Relaxed structures from a DFT study of a Si vacancy near the interface of SiO2 on 4H-SiC(1-100)

They can include metastable forms and reference structures, such as a clean host or a free molecule. Learned potentials proposed many of the starting structures, and made any amorphous part.

A periodic cell (C80H4O69Si111, charge -2), relaxed in r2SCAN:
264
Lattice="12.3112 0 0 0 10.0772 0 -0.1149 0.7693 25.09" pbc="T T T"
C 4.609 7.205 0.149
Si 7.625 5.179 0.192
Si 4.531 5.29 0.172
C 7.763 7.084 0.202
C 1.492 7.196 0.231
H 3.039 10.044 0.167
Si 10.75 5.157 0.345
Si 1.48 5.305 0.311
C 10.745 7.049 0.367
C 6.076 4.59 1.047
Si 6.099 2.705 1.136
Si 3.03 2.795 1.121
C 9.156 4.555 1.119
Si 3.059 7.777 1.132
Si 6.165 7.786 1.058
Si 9.187 2.711 1.222
Si 12.296 2.664 1.156
C 12.299 4.55 1.163
C 3.036 4.69 1.175
Si 9.216 7.773 1.198
Si 12.282 7.774 1.184
C 3.046 9.645 1.19
C 6.171 9.669 1.154
C 9.196 9.668 1.172
C 12.236 9.652 1.186
Si 1.502 0.209 2.042
Si 4.595 0.218 2.024
C 1.529 2.101 2.02
C 4.554 2.116 1.996
Si 7.668 0.205 2.09
Si 10.725 0.201 2.098
C 7.637 2.102 2.059
C 10.744 2.096 2.066
C 6.15 7.133 2.849
Si 6.11 5.232 2.881
Si 9.18 5.228 2.915
Si 12.278 5.216 2.945
Si 3.045 5.264 2.948
C 9.208 7.125 2.941
C 12.284 7.117 2.936
C 3.055 7.154 2.912
Si 1.514 2.723 3.815
Si 4.572 2.728 3.802
Si 7.652 2.725 3.83
Si 10.74 2.719 3.838
C 1.502 4.612 3.819
C 4.584 4.618 3.799
C 7.649 4.612 3.789
C 10.723 4.607 3.809
Si 10.746 7.747 3.842
Si 1.512 7.763 3.827
Si 4.604 7.768 3.792
Si 7.665 7.753 3.818
C 7.672 9.641 3.837
C 10.736 9.637 3.848
C 1.501 9.651 3.812
C 4.598 9.657 3.796
Si 3.049 0.202 4.7
Si 6.128 0.208 4.71
Si 9.203 0.199 4.74
Si 12.281 0.199 4.724
C 3.043 2.097 4.687
C 6.116 2.101 4.682
C 9.198 2.098 4.715
C 12.281 2.096 4.7
Si 1.495 5.24 5.604
Si 4.584 5.24 5.598
Si 7.654 5.244 5.59
Si 10.725 5.239 5.605
C 1.506 7.137 5.596
C 4.597 7.141 5.568
C 7.667 7.137 5.585
C 10.741 7.131 5.606
Si 3.046 2.73 6.474
Si 6.12 2.74 6.467
Si 9.199 2.725 6.505
Si 12.275 2.719 6.486
C 3.019 4.617 6.461
C 6.133 4.623 6.451
C 9.193 4.614 6.489
C 12.257 4.609 6.48
Si 3.056 7.757 6.488
Si 6.131 7.764 6.487
Si 9.201 7.759 6.503
Si 12.278 7.755 6.508
C 3.05 9.646 6.465
C 9.211 9.649 6.502
C 12.279 9.642 6.489
C 6.139 9.652 6.465
C 1.495 2.083 7.343
C 4.591 2.096 7.31
Si 4.6 10.298 7.339
C 7.656 2.106 7.362
C 10.748 2.1 7.39
Si 1.511 10.268 7.375
Si 7.668 10.289 7.382
Si 10.751 10.278 7.4
Si 3.065 5.23 8.289
Si 6.074 5.247 8.275
Si 9.175 5.244 8.294
Si 12.248 5.234 8.274
C -0.037 7.13 8.282
C 3.057 7.139 8.259
C 9.202 7.139 8.275
C 6.136 7.15 8.251
C 4.574 4.606 9.016
Si 1.49 2.705 9.118
Si 4.598 2.797 9.083
C 1.455 4.576 9.128
C 7.629 4.628 9.142
Si 4.605 7.785 9.144
C 1.514 9.634 9.148
C 4.618 9.675 9.083
C 7.681 9.66 9.147
Si 7.644 2.748 9.152
Si 10.747 2.721 9.191
C 10.716 4.613 9.2
Si 1.531 7.736 9.173
Si 7.661 7.77 9.172
Si 10.733 7.753 9.191
C 10.76 9.644 9.172
C 3.06 2.105 9.893
C 6.105 2.134 10.001
C 9.194 2.088 10.017
Si 3.09 10.274 9.982
Si 6.134 10.322 10.01
C -0.016 2.093 10.102
Si -0.009 10.264 10.079
Si 9.219 10.285 10.05
Si 1.334 5.15 10.914
Si 7.57 5.25 10.938
C 1.509 7.022 10.909
C 4.65 7.389 10.948
Si 10.685 5.252 11.016
C 10.727 7.145 10.997
C 7.676 7.161 10.953
Si 3.072 2.815 11.584
Si 3.221 6.622 11.669
C 3.147 9.675 11.708
Si 9.211 2.695 11.791
Si 6.077 2.812 11.777
C 9.14 4.572 11.782
C 2.85 4.677 11.819
Si 0.019 7.723 11.811
C 6.186 9.712 11.772
C 9.244 9.687 11.839
Si -0.021 2.721 11.931
Si 6.172 7.828 11.869
Si 9.181 7.816 11.873
C 0.009 9.593 11.869
C 12.173 4.607 11.96
C 6.347 4.579 12.081
C 1.646 2.038 12.61
C 4.526 2.13 12.588
Si 1.632 10.169 12.62
Si 4.616 10.298 12.604
C 7.635 2.114 12.67
C 10.739 2.055 12.713
Si 7.679 10.346 12.686
Si 10.785 10.268 12.775
O 8.886 4.891 13.211
O 3.283 6.745 13.318
O -0.05 7.068 13.322
O 6.379 7.524 13.502
O 8.98 7.553 13.514
Si 7.329 4.403 13.599
Si 2.88 5.186 13.592
Si 0.024 5.468 13.642
H 10.665 2.448 13.736
O 2.114 2.428 13.949
O 7.476 2.781 13.976
H 4.623 9.849 14.016
Si 3.76 2.679 14.133
O 1.747 9.682 14.173
O 7.654 9.723 14.208
O 1.449 5.148 14.349
Si 7.669 8.095 14.34
O 3.939 4.292 14.436
O 10.839 9.811 14.363
O 11.294 5.114 14.835
O 6.862 5.077 14.989
O 4.171 1.978 15.515
Si 1.776 8.982 15.613
O 2.79 7.714 15.739
O 7.669 7.804 15.946
Si 11.202 9.396 15.879
O 0.254 8.514 15.954
Si 11.276 4.669 16.377
Si 6.127 5.133 16.408
O 5.071 6.372 16.407
O 10.991 3.074 16.463
O 9.981 8.655 16.616
O 2.29 10.082 16.712
O 11.511 0.593 16.819
Si 3.999 7.495 16.799
Si 4.18 2.804 16.904
O 5.474 3.744 16.935
O 2.937 3.83 17.104
O 10.039 5.409 17.097
O 4.63 8.997 17.087
O 0.389 4.91 17.171
Si 8.525 8.345 17.238
Si 11.68 2.018 17.472
O 7.295 5.305 17.489
O 0.917 2.408 17.728
Si 3.586 10.129 17.69
Si 1.508 3.916 17.83
O 4.161 1.551 17.952
O 7.791 9.64 17.96
Si 8.756 5.541 18.07
O 3.283 7.06 18.203
O 8.703 7.162 18.375
O 11.018 2.142 18.942
O 8.917 4.372 19.211
O 3.166 9.562 19.159
O 1.793 4.334 19.37
Si 3.339 7.989 19.528
Si 8.025 10.201 19.493
O 9.602 9.803 19.619
O 7.891 1.784 19.795
O 4.818 7.774 20.14
Si 8.563 3.24 20.346
O 11.702 8.156 20.335
Si 11.28 2.154 20.539
O 2.094 7.574 20.453
O 7.021 9.31 20.468
Si 10.683 9.373 20.736
Si 1.2 4.341 20.869
O 0.196 3.082 21.023
O 11.555 10.712 21.044
O 9.904 2.765 21.131
O 0.379 5.736 21.068
Si 0.619 7.342 21.062
Si 6.11 8.064 21.061
O 6.93 6.668 21.234
O 7.778 4.165 21.466
O 2.435 4.154 21.937
O 9.681 8.973 21.931
Si 7.797 5.647 22.167
O 9.237 6.43 22.341
O 5.489 8.344 22.522
O 0.629 7.916 22.56
Si 9.375 7.896 23.064
O 2.939 8.979 23.107
Si 2.741 4.523 23.487
Si 1.408 8.804 23.644
Si 4.477 8.937 23.613
O 4.093 5.434 23.743
O 7.305 5.484 23.713
O 0.767 10.317 23.677
O 4.974 10.503 23.726
O 7.648 0.912 23.852
O 10.494 0.881 23.881
O 1.456 5.439 23.894
O 7.998 8.248 23.892
H 10.692 5.516 24.022
O 10.654 8.136 24.036
Si 11.982 1.049 24.564
Si 6.173 1.129 24.555
Si 9.072 1.218 24.6
O 2.857 3.275 24.557
O 5.96 2.739 24.739
O -0.096 2.669 24.758
O 9.083 2.841 24.805

A periodic cell (C80H4O69Si111, charge -2), relaxed in r2SCAN:
264
Lattice="12.3112 0 0 0 10.0772 0 -0.1149 0.7693 25.09" pbc="T T T"
C 4.607 7.2 0.143
Si 7.625 5.172 0.179
Si 4.53 5.285 0.168
C 7.763 7.078 0.191
C 1.49 7.191 0.225
H 3.036 10.039 0.164
Si 10.747 5.151 0.341
Si 1.478 5.299 0.306
C 10.744 7.043 0.361
C 6.076 4.584 1.039
Si 6.164 7.78 1.05
Si 6.096 2.7 1.133
Si 3.028 2.789 1.119
C 9.153 4.549 1.115
Si 3.056 7.771 1.126
C 6.168 9.664 1.15
Si 9.183 2.705 1.22
Si 12.293 2.658 1.153
C 12.297 4.544 1.159
C 3.035 4.685 1.171
Si 9.214 7.767 1.19
Si 12.28 7.768 1.179
C 3.043 9.639 1.187
C 12.232 9.646 1.183
C 9.192 9.662 1.169
Si 1.499 0.203 2.038
Si 4.592 0.212 2.021
C 1.526 2.095 2.018
C 4.552 2.111 1.994
Si 7.664 0.199 2.088
Si 10.722 0.195 2.094
C 7.633 2.095 2.058
C 10.74 2.09 2.063
C 6.148 7.126 2.84
Si 6.109 5.226 2.874
Si 9.176 5.221 2.911
Si 12.275 5.209 2.941
Si 3.043 5.258 2.943
C 3.052 7.147 2.905
C 9.205 7.118 2.933
C 12.281 7.111 2.93
Si 1.51 2.716 3.812
Si 4.569 2.721 3.799
Si 7.646 2.717 3.83
Si 10.735 2.713 3.835
C 1.501 4.605 3.815
C 4.584 4.611 3.793
C 7.644 4.604 3.788
C 10.719 4.601 3.806
Si 7.662 7.746 3.81
Si 10.743 7.741 3.835
Si 1.509 7.757 3.821
Si 4.601 7.761 3.784
C 1.497 9.645 3.808
C 7.666 9.634 3.835
C 10.731 9.631 3.844
C 4.594 9.651 3.793
Si 3.045 0.195 4.698
Si 6.121 0.199 4.711
Si 9.197 0.192 4.738
Si 12.277 0.193 4.721
C 3.04 2.09 4.686
C 6.109 2.093 4.685
C 9.193 2.091 4.713
C 12.277 2.09 4.697
Si 1.492 5.235 5.599
Si 4.582 5.234 5.59
Si 7.649 5.236 5.589
Si 10.722 5.233 5.601
C 1.503 7.131 5.589
C 4.595 7.134 5.559
C 7.665 7.129 5.574
C 10.737 7.125 5.598
Si 3.04 2.722 6.473
Si 6.111 2.725 6.472
Si 9.193 2.718 6.504
Si 12.27 2.716 6.483
C 3.023 4.609 6.451
C 6.124 4.609 6.455
C 9.189 4.606 6.486
C 12.255 4.604 6.476
Si 12.274 7.749 6.499
Si 3.054 7.75 6.481
Si 6.131 7.754 6.475
Si 9.198 7.752 6.494
C 3.041 9.639 6.462
C 6.128 9.643 6.469
C 9.203 9.643 6.499
C 12.274 9.638 6.486
C 1.489 2.085 7.344
C 4.58 2.085 7.321
C 7.649 2.096 7.363
C 10.742 2.096 7.386
Si 1.504 10.269 7.373
Si 4.584 10.277 7.354
Si 7.658 10.279 7.384
Si 10.743 10.274 7.396
C 3.057 7.13 8.245
C 6.15 7.13 8.225
Si 3.046 5.232 8.272
Si 6.084 5.24 8.276
Si 9.178 5.237 8.291
Si 12.251 5.228 8.274
C 9.202 7.132 8.263
C 12.267 7.123 8.271
C 4.557 4.574 9
Si 1.487 2.705 9.126
Si 4.576 2.751 9.105
C 1.468 4.589 9.116
C 7.63 4.615 9.143
Si 1.519 7.738 9.145
Si 4.631 7.726 9.147
C 1.497 9.627 9.141
C 4.597 9.638 9.099
C 7.668 9.648 9.148
Si 7.635 2.733 9.153
Si 10.743 2.72 9.189
C 10.717 4.61 9.197
Si 7.663 7.757 9.163
Si 10.728 7.751 9.18
C 10.75 9.642 9.166
C 3.038 2.036 9.904
C 6.094 2.111 10.005
C 9.187 2.082 10.013
Si 3.063 10.227 10.002
Si 6.114 10.291 10.02
Si 9.209 10.279 10.048
C -0.022 2.099 10.097
Si -0.022 10.271 10.075
Si 1.504 5.208 10.899
Si 7.593 5.251 10.931
C 1.529 7.109 10.909
C 7.699 7.149 10.94
C 4.708 7.27 10.888
Si 10.725 5.253 11.013
C 10.723 7.147 10.979
Si 3.029 2.709 11.6
Si 3.154 7.653 11.736
Si 9.208 2.687 11.786
Si 6.042 2.775 11.781
C 2.893 4.485 11.767
C 9.162 4.563 11.789
Si -0.01 7.747 11.789
Si 6.169 7.774 11.825
C 3.075 9.554 11.78
C 6.154 9.68 11.781
C 9.231 9.687 11.837
Si -0.005 2.75 11.927
C -0.056 4.644 11.922
Si 9.186 7.812 11.864
C -0.017 9.611 11.863
C 6.379 4.542 12.076
C 4.5 2.076 12.596
Si 4.591 10.271 12.642
C 1.594 2 12.659
C 7.625 2.102 12.666
C 10.737 2.078 12.703
Si 1.573 10.198 12.67
Si 7.655 10.325 12.68
Si 10.772 10.287 12.771
O 8.906 4.869 13.222
O 3.316 6.901 13.195
O -0.06 7.102 13.3
Si 3.037 5.297 13.367
O 6.39 7.484 13.472
O 8.988 7.542 13.502
Si 7.354 4.379 13.612
Si 0.13 5.503 13.598
H 10.66 2.471 13.726
O 2.096 2.469 13.965
O 7.477 2.757 13.979
H 4.609 9.798 14.046
Si 3.737 2.768 14.103
O 1.609 5.27 14.184
O 1.713 9.656 14.2
O 7.639 9.7 14.2
O 4.011 4.381 14.329
Si 7.666 8.07 14.321
O 10.847 9.823 14.357
O 11.435 5.102 14.811
O 6.873 5.073 14.981
O 4.168 2.059 15.48
Si 1.766 8.959 15.637
O 2.796 7.702 15.739
O 7.676 7.789 15.932
Si 11.209 9.405 15.873
O 0.243 8.493 15.976
Si 11.335 4.681 16.352
Si 6.149 5.136 16.407
O 5.096 6.377 16.415
O 11.034 3.09 16.452
O 9.975 8.688 16.604
O 2.289 10.067 16.723
O 11.545 0.605 16.8
Si 4.009 7.491 16.797
Si 4.198 2.826 16.891
O 5.502 3.752 16.947
O 10.079 5.422 17.047
O 2.97 3.865 17.108
O 4.639 8.997 17.074
O 0.429 4.929 17.175
Si 8.527 8.345 17.223
Si 11.719 2.028 17.457
O 7.337 5.301 17.465
O 0.955 2.421 17.717
Si 3.599 10.13 17.68
Si 1.541 3.931 17.83
O 4.175 1.554 17.917
Si 8.802 5.541 18.035
O 7.786 9.63 17.955
O 3.295 7.066 18.204
O 8.736 7.159 18.353
O 11.052 2.138 18.926
O 8.965 4.371 19.178
O 3.194 9.573 19.159
O 1.821 4.335 19.374
Si 3.352 7.998 19.526
Si 8.031 10.204 19.481
O 9.608 9.806 19.61
O 7.905 1.791 19.77
O 4.827 7.775 20.142
Si 8.587 3.247 20.315
O 11.707 8.155 20.325
O 2.099 7.59 20.445
Si 11.298 2.152 20.524
O 7.028 9.32 20.466
Si 10.689 9.373 20.725
Si 1.214 4.34 20.865
O 0.21 3.08 21.017
O 11.564 10.71 21.034
O 9.919 2.765 21.109
O 0.394 5.737 21.058
Si 0.626 7.344 21.052
Si 6.119 8.072 21.058
O 6.943 6.678 21.229
O 7.798 4.177 21.431
O 2.444 4.149 21.937
O 9.689 8.975 21.923
Si 7.811 5.649 22.151
O 9.251 6.43 22.332
O 5.496 8.347 22.52
O 0.63 7.912 22.552
Si 9.384 7.897 23.055
O 2.938 8.975 23.102
Si 2.744 4.517 23.486
Si 1.407 8.8 23.638
Si 4.476 8.934 23.608
O 4.095 5.429 23.741
O 7.317 5.476 23.698
O 0.765 10.312 23.674
O 4.968 10.501 23.724
O 7.644 0.906 23.848
O 10.491 0.876 23.878
O 1.457 5.432 23.891
O 8.005 8.245 23.884
H 10.688 5.508 24.019
O 10.66 8.133 24.031
Si 11.979 1.044 24.56
Si 6.17 1.124 24.552
Si 9.068 1.213 24.596
O 2.858 3.268 24.555
O 5.958 2.735 24.736
O -0.099 2.664 24.755
O 9.077 2.835 24.803

A periodic cell (C80H4O69Si111, charge -2), relaxed in r2SCAN:
264
Lattice="12.3112 0 0 0 10.0772 0 -0.1149 0.7693 25.09" pbc="T T T"
C 4.609 7.203 0.142
Si 7.625 5.173 0.183
Si 4.53 5.287 0.171
C 7.763 7.079 0.194
C 1.491 7.194 0.227
H 3.039 10.046 0.169
Si 1.48 5.303 0.31
Si 10.747 5.153 0.352
C 10.744 7.046 0.365
C 6.076 4.587 1.044
Si 6.097 2.703 1.14
Si 3.03 2.794 1.126
C 9.151 4.552 1.126
Si 3.058 7.776 1.128
Si 6.165 7.783 1.053
Si 9.184 2.707 1.229
Si 12.297 2.662 1.16
C 12.3 4.548 1.164
C 3.035 4.689 1.177
Si 9.214 7.768 1.195
Si 12.281 7.772 1.181
C 3.046 9.644 1.191
C 6.169 9.666 1.156
C 9.193 9.664 1.176
C 12.236 9.65 1.188
Si 1.502 0.209 2.045
Si 4.594 0.217 2.027
C 1.531 2.101 2.027
C 4.553 2.116 2.002
Si 7.665 0.201 2.096
Si 10.724 0.198 2.1
C 7.633 2.098 2.067
C 10.744 2.092 2.067
C 6.148 7.13 2.845
Si 6.106 5.23 2.882
Si 9.174 5.223 2.923
Si 12.281 5.214 2.948
C 9.204 7.121 2.94
C 12.282 7.116 2.932
C 3.053 7.153 2.908
Si 3.044 5.263 2.951
Si 1.518 2.726 3.824
Si 4.571 2.73 3.809
Si 7.647 2.719 3.84
Si 10.74 2.716 3.839
C 1.505 4.614 3.831
C 4.584 4.619 3.804
C 7.637 4.607 3.804
C 10.724 4.604 3.805
Si 7.66 7.747 3.817
Si 10.743 7.744 3.839
Si 1.51 7.763 3.823
Si 4.601 7.767 3.787
C 7.666 9.636 3.845
C 10.734 9.634 3.849
C 1.502 9.653 3.815
C 4.596 9.658 3.799
Si 3.05 0.211 4.705
Si 6.122 0.204 4.721
Si 9.2 0.193 4.743
Si 12.281 0.2 4.725
C 3.048 2.104 4.705
C 6.11 2.098 4.698
C 9.198 2.09 4.715
C 12.282 2.097 4.703
Si 1.506 5.241 5.623
Si 4.567 5.242 5.606
Si 7.641 5.237 5.608
Si 10.727 5.235 5.596
C 1.501 7.141 5.59
C 4.592 7.142 5.562
C 7.659 7.131 5.585
C 10.736 7.128 5.601
Si 6.12 2.726 6.487
Si 9.201 2.716 6.505
Si 12.277 2.724 6.489
Si 3.049 2.751 6.497
C 3.033 4.629 6.497
C 6.098 4.611 6.485
C 9.198 4.605 6.471
C 12.255 4.612 6.484
Si 3.049 7.77 6.47
Si 6.123 7.756 6.483
Si 9.197 7.75 6.5
Si 12.274 7.754 6.5
C 6.125 9.647 6.482
C 9.207 9.639 6.504
C 12.279 9.644 6.489
C 3.05 9.662 6.47
C 1.498 2.099 7.35
C 4.595 2.122 7.366
C 7.66 2.08 7.361
C 10.751 2.095 7.389
Si 1.508 10.287 7.371
Si 4.591 10.297 7.375
Si 7.663 10.268 7.392
Si 10.748 10.274 7.399
C 6.13 7.127 8.238
C 3.039 7.165 8.228
Si 6.096 5.231 8.291
Si 9.191 5.227 8.275
Si 12.245 5.231 8.282
C 9.195 7.123 8.267
C 12.261 7.129 8.274
Si 3.05 5.286 8.381
Si 1.494 2.722 9.126
Si 7.653 2.708 9.149
C 1.456 4.595 9.123
C 7.662 4.584 9.069
Si 4.591 7.75 9.121
Si 1.508 7.769 9.139
C 4.605 9.644 9.127
C 1.503 9.656 9.142
Si 10.754 2.717 9.19
Si 4.64 2.765 9.161
C 10.711 4.605 9.209
C 4.567 4.659 9.232
Si 7.65 7.727 9.175
Si 10.719 7.743 9.183
C 7.669 9.628 9.159
C 10.758 9.635 9.169
C 3.064 2.076 9.906
C 9.211 2.062 10.012
Si 3.069 10.266 9.998
Si 6.131 10.303 10.043
Si 9.213 10.257 10.048
C -0.004 2.105 10.101
C 6.145 2.122 10.077
Si -0.021 10.284 10.075
C 3.995 5.472 10.483
C 4.53 6.93 10.818
Si 7.527 5.085 10.875
Si 1.502 5.269 10.868
C 7.643 7.057 10.941
C 1.484 7.155 10.911
Si 10.676 5.234 11.037
C 10.697 7.131 10.982
Si 3.115 2.79 11.578
C 3.128 4.695 11.579
Si 3.094 7.724 11.711
Si 9.247 2.639 11.792
C 9.083 4.504 11.807
Si 6.106 7.647 11.821
Si -0.045 7.767 11.795
C 3.096 9.603 11.77
C 6.112 9.586 11.766
C 9.228 9.632 11.828
Si 0.018 2.773 11.918
C 12.255 4.656 11.899
Si 9.15 7.754 11.852
C -0.007 9.633 11.868
Si 6.226 2.993 11.959
C 1.675 2.111 12.624
C 4.572 2.176 12.577
Si 1.594 10.262 12.649
Si 4.622 10.342 12.623
C 7.742 2.009 12.721
C 10.786 2.063 12.699
Si 7.646 10.239 12.655
Si 10.768 10.276 12.763
O 8.617 4.827 13.185
O 3.307 7.001 13.191
Si 3.078 5.39 13.317
O 12.239 7.107 13.303
O 6.362 7.348 13.469
O 8.978 7.471 13.488
Si 0.121 5.501 13.557
H 10.664 2.446 13.721
Si 7.264 4.007 13.801
O 2.16 2.534 13.963
H 4.604 9.912 14.042
O 7.852 2.47 14.137
Si 3.803 2.839 14.097
O 1.633 5.249 14.053
O 7.591 9.594 14.166
O 1.718 9.738 14.188
O 4.042 4.472 14.272
Si 7.645 7.968 14.307
O 10.835 9.816 14.346
O 11.457 5.074 14.788
O 6.915 4.867 15.142
O 4.259 2.166 15.482
Si 1.77 8.993 15.607
O 2.802 7.734 15.711
O 7.686 7.724 15.928
O 0.254 8.505 15.936
Si 11.207 9.399 15.857
Si 11.294 4.659 16.33
O 11.013 3.066 16.436
O 5.096 6.389 16.386
Si 6.13 5.129 16.511
O 9.979 8.664 16.576
O 2.28 10.089 16.709
O 11.535 0.588 16.802
Si 4.01 7.505 16.777
Si 4.163 2.859 16.93
O 10.006 5.383 16.983
O 5.431 3.806 17.138
O 2.898 3.866 17.06
O 4.629 9.013 17.069
O 0.369 4.926 17.182
Si 8.54 8.319 17.207
Si 11.688 2.014 17.457
O 7.273 5.368 17.603
O 0.918 2.419 17.736
Si 3.577 10.133 17.681
Si 1.493 3.933 17.83
O 4.121 1.565 17.919
O 7.795 9.605 17.937
Si 8.793 5.539 18.051
O 3.291 7.068 18.178
O 8.794 7.159 18.356
O 11.015 2.124 18.923
O 8.992 4.355 19.174
O 3.173 9.562 19.152
O 1.807 4.343 19.366
Si 3.344 7.985 19.513
Si 8.033 10.189 19.464
O 9.607 9.791 19.603
O 7.909 1.779 19.757
O 4.822 7.767 20.126
Si 8.589 3.236 20.311
O 11.706 8.145 20.325
O 2.096 7.567 20.433
O 7.023 9.309 20.447
Si 11.287 2.142 20.519
Si 10.686 9.364 20.722
Si 1.206 4.336 20.863
O 0.203 3.073 20.997
Si 6.112 8.066 21.048
O 11.563 10.7 21.026
O 9.913 2.751 21.118
O 0.384 5.73 21.066
Si 0.624 7.336 21.053
O 6.935 6.673 21.23
O 7.798 4.176 21.42
O 2.434 4.145 21.939
O 9.688 8.972 21.924
Si 7.808 5.645 22.151
O 9.246 6.43 22.329
O 0.637 7.915 22.548
O 5.486 8.352 22.506
Si 9.38 7.895 23.057
O 2.938 8.982 23.104
Si 2.74 4.517 23.488
Si 1.408 8.803 23.639
Si 4.478 8.937 23.606
O 4.092 5.429 23.742
O 7.32 5.472 23.7
O 0.763 10.315 23.676
O 4.974 10.502 23.726
O 7.647 0.909 23.855
O 10.492 0.88 23.885
O 1.456 5.435 23.894
O 8.001 8.245 23.884
H 10.681 5.508 24.029
O 10.657 8.13 24.032
Si 11.981 1.048 24.566
Si 6.173 1.127 24.558
Si 9.069 1.216 24.604
O 2.857 3.271 24.561
O 5.959 2.737 24.743
O -0.094 2.667 24.761
O 9.078 2.839 24.812
